DFT results

Crystal, Symmetry, Functional, Result
Sr2MgNiIn6, "P-3m1, trigonal", r2SCAN, average Sr Bader charge 1.34 e; average Mg Bader charge 1.45 e; average Ni Bader charge -0.64 e; average In Bader charge -0.58 e
Sc3Zr2N4, "R-3m, rhombohedral", r2SCAN, modulus of rigidity (G) 91.2 GPa; modulus of elasticity 232 GPa; Poisson ratio 0.27; mass density 5.23 g cm⁻³; incompressibility K 169 GPa; universal anisotropy index A^U 1.6
Hf3Ni5, "Cmcm, orthorhombic", r2SCAN, width of the hyperbolic frequency range 0.00 eV; avg. Im ε_inter for λ from 800 to 2500 nm 53
NaNF, P21/c, r2SCAN shifted to the HSE06 gap, n(0) 1.35; ε∞ 1.83; refractive index at 589 nm 1.36; zero-frequency electronic birefringence Δn(0) 0.119; optical anisotropy Δn (589 nm) 0.125; Abbe number (νd) 74